DFT results

According to HSE06, the (010) face of monoclinic BiOsSe in #14 (12.8 Å slab) has a computed smallest direct gap of 0.792 eV.